cubic Mo3Si (space group #223), interstitial Mn diffusion by PBEsol on r2SCAN geometries (remark: not checked against measurements) → migration barrier in all three dimensions 0.95 eV, solution energy at the highest saddle point, relative to bulk Mn 5.96 eV
cubic CTa (space group #225), interstitial In diffusion by optB86b-vdW on r2SCAN geometries (remark: not checked against measurements) → migration barrier in all three dimensions 3.48 eV, solution energy at the highest saddle point, relative to bulk In 16.04 eV, relative energy of the true interstitial configuration, referenced to the most stable configuration with the atom on a host site 1.98 eV, interstitial migration energy Em along a path that never takes a substitutional site 1.50 eV
orthorhombic NiSi (space group #62), interstitial Cr diffusion, lattice constants ordered as b < a < c by PBEsol on r2SCAN geometries (remark: not checked against measurements) → barrier to migration parallel to the (100) plane 2.88 eV, upper-bound activation energy for migration in three dimensions 3.10 eV, solution energy at the highest saddle point, relative to bulk Cr 4.79 eV, relative energy of the true interstitial configuration, referenced to the most stable configuration with the atom on a host site 1.60 eV, interstitial migration energy Em along a path that never takes a substitutional site 1.28 eV
tetragonal Al3Ru2 (space group #139), Mo diffusion via vacancies, substitutional on the Ru site, paired with V_Ru by r2SCAN (remark: not checked against measurements; an upper bound; activation energies built on it missed their lab check) → barrier to migration parallel to the (001) plane 3.17 eV, upper-bound activation energy for migration in three dimensions 7.51 eV, maximum saddle-point energy of the dopant-moving jumps, with the lowest dopant–vacancy pair as zero 2.44 eV
tetragonal NTi2 (space group #136), Sc diffusion via vacancies, substitutional on the Ti site, paired with V_Ti by RPBE on r2SCAN geometries (remark: not checked against measurements; activation energies built on it missed their lab check) → migration barrier in all three dimensions 2.23 eV, maximum saddle-point energy of the dopant-moving jumps, with the lowest dopant–vacancy pair as zero 1.58 eV
diffusion of the interstitial H along the (101)[010] symmetric tilt grain boundary in θ-CuAl2 by PBEsol (remark: not checked against measurements; a lower structure of the clean boundary exists) → barrier height for diffusive migration along [010] 0.56 eV, barrier height for diffusive migration along [-101] 0.56 eV, excess migration barrier over bulk for the easiest direction 0.56 eV, migration barrier in the easiest direction minus the bulk's, plus the segregation energy 0.48 eV
monoclinic ZrO2 (space group P21/c), Mn migration by the interstitial mechanism, path: the lowest for long-range travel along one line, charge +2 by PBEsol (remark: a change of spin could lower the barrier; not checked against measurements) → E_mig 3.08 eV
cubic NZr (space group #225), interstitial Cr diffusion by PBEsol on r2SCAN geometries (remark: not checked against measurements) → migration barrier in all three dimensions 0.67 eV, solution energy at the highest saddle point, relative to bulk Cr 8.08 eV
hexagonal NbSi2 (space group #180), Ti diffusion via vacancies, substitutional on the Nb site, paired with V_Nb by PBEsol on r2SCAN geometries (remark: not checked against measurements; an upper bound; activation energies built on it missed their lab check) → energy barrier for migration parallel to [001] 4.79 eV, upper-bound activation energy for migration in three dimensions 5.06 eV, maximum saddle-point energy of the dopant-moving jumps, with the lowest dopant–vacancy pair as zero 4.23 eV
diffusion of the pair of substitutional Mg and a vacancy on Ni sites along the Σ5 (310)[001] symmetric tilt grain boundary in CsCl-type NiAl by r2SCAN (remark: not checked against measurements; a path might leave an antisite behind; a lower path may exist) → barrier height for diffusive migration along [1-30] 4.46 eV, excess migration barrier over bulk for the easiest direction -0.62 eV, migration barrier in the easiest direction minus the bulk's, plus the segregation energy -2.74 eV
CoSi2 (space group Fm-3m), Os migration by the interstitial mechanism by RPBE on r2SCAN geometries (remark: not checked against measurements) → migration barrier in all three dimensions 2.50 eV, solution energy at the highest saddle point, relative to bulk Os 2.91 eV
trigonal NTa2 (space group #162), interstitial Os diffusion by RPBE on r2SCAN geometries (remark: not checked against measurements) → barrier to migration parallel to the (001) plane 2.13 eV, migration barrier in all three dimensions 2.62 eV, solution energy at the highest saddle point, relative to bulk Os 8.17 eV
cubic Al3Sc (space group #221), Ca diffusion via vacancies, substitutional on the Al site, paired with V_Al by RPBE on r2SCAN geometries (remark: not checked against measurements; activation energies built on it missed their lab check) → migration barrier in all three dimensions 1.32 eV, maximum saddle-point energy of the dopant-moving jumps, with the lowest dopant–vacancy pair as zero 1.32 eV
IrSi (space group Pnma), Ti migration by the vacancy mechanism, on Ir's site, paired with a vacancy of Ir, axes b < a < c by optB86b-vdW on r2SCAN geometries (remark: not checked against measurements; an upper bound; activation energies built on it missed their lab check) → energy barrier for migration parallel to [010] 2.97 eV, upper estimate of the hopping barrier for two-dimensional migration within the (001) plane 3.23 eV, upper-bound activation energy for migration in three dimensions 3.54 eV, maximum saddle-point energy of the dopant-moving jumps, with the lowest dopant–vacancy pair as zero 2.75 eV
diffusion of the pair of substitutional Mo and a vacancy on Ti sites along the (131) twin boundary in C54 TiSi2, axes ordered a < b < c by PBEsol (remark: not checked against measurements; a path might leave an antisite behind; may depend on the cell's width; a lower path may exist) → migration energy barrier for the in-plane direction perpendicular to [10-1] 4.97 eV, excess migration barrier over bulk for the easiest direction -0.55 eV, migration barrier in the easiest direction minus the bulk's, plus the segregation energy -1.60 eV
Re (space group P63/mmc), Sc migration by the vacancy mechanism, on Re's site, paired with a vacancy of Re by optB86b-vdW on r2SCAN geometries (remark: not checked against measurements) → barrier to migration parallel to the (001) plane 1.67 eV, upper-bound activation energy for migration in three dimensions 1.79 eV, maximum saddle-point energy of the dopant-moving jumps, with the lowest dopant–vacancy pair as zero 0.12 eV, Eb(solute–vacancy), with Eb > 0 for attraction 0.50 eV
fluorite CaF2, interstitial Zn diffusion, path: the lowest for long-range travel, charge 0 by r2SCAN (remark: an unconfirmed saddle; not checked against measurements) → E_mig 1.08 eV, migration volume (positive if pressure raises the barrier) 1.0 Å^3, strain derivative of the migration barrier for biaxial strain in the (001) plane (tensile positive), minimum over orientations -30 meV/%, strain derivative of the migration barrier for biaxial strain in the (001) plane (tensile positive), maximum over orientations 3 meV/%, (∂Em/∂ε)_min over orientations, uniaxial stress along [110], tension positive -43 meV/%, (∂Em/∂ε)_max over orientations, uniaxial stress along [110], tension positive 33 meV/%
Ti5Si3 (space group P63/mcm), Hf migration by the vacancy mechanism, on Ti's site, paired with a vacancy of Ti by PBEsol on r2SCAN geometries (remark: not checked against measurements; a structure wasn't relaxed in its final electronic state; activation energies built on it missed their lab check) → energy barrier for migration parallel to [001] 2.89 eV, upper-bound activation energy for migration in three dimensions 3.68 eV, maximum saddle-point energy of the dopant-moving jumps, with the lowest dopant–vacancy pair as zero 2.77 eV
zincblende SZn (space group #216), interstitial In diffusion, path: the lowest for long-range travel, charge +1 by PBEsol (remark: not checked against measurements) → E_mig 0.32 eV
TaSi2 (space group P6222), Nb migration by the interstitial mechanism by r2SCAN (remark: not checked against measurements) → energy barrier for migration parallel to [001] 1.09 eV, migration barrier in all three dimensions 1.18 eV, solution energy at the highest saddle point, relative to bulk Nb 6.44 eV
hexagonal AlCTa2 (space group #194), Mn diffusion via vacancies, substitutional on the Al site, paired with V_Al by PBEsol on r2SCAN geometries (remark: not checked against measurements; activation energies built on it missed their lab check) → barrier to migration parallel to the (001) plane 0.86 eV, maximum saddle-point energy of the dopant-moving jumps, with the lowest dopant–vacancy pair as zero 0.86 eV
diffusion of the N vacancy along the Σ13 (320)[001] symmetric tilt grain boundary in rock-salt TiN by RPBE (remark: not checked against measurements) → barrier height for diffusive migration along [001] 1.77 eV, barrier height for diffusive migration along [2-30] 2.94 eV, excess migration barrier over bulk for the easiest direction -1.56 eV, migration barrier in the easiest direction minus the bulk's, plus the segregation energy -1.79 eV
hexagonal C2SiTi3 (space group #194), Sn diffusion via vacancies, substitutional on the Si site, paired with V_Si by PBEsol on r2SCAN geometries (remark: not checked against measurements; activation energies built on it missed their lab check) → barrier to migration parallel to the (001) plane 0.89 eV, maximum saddle-point energy of the dopant-moving jumps, with the lowest dopant–vacancy pair as zero 0.89 eV
orthorhombic RhSi (space group #62), interstitial Os diffusion, lattice constants ordered as b < a < c by PBEsol on r2SCAN geometries (remark: not checked against measurements) → energy barrier for migration parallel to [010] 1.60 eV, barrier to migration parallel to the (001) plane 2.72 eV, migration barrier in all three dimensions 2.70 eV, solution energy at the highest saddle point, relative to bulk Os 5.32 eV, relative energy of the true interstitial configuration, referenced to the most stable configuration with the atom on a host site 0.64 eV, interstitial migration energy Em along a path that never takes a substitutional site 1.84 eV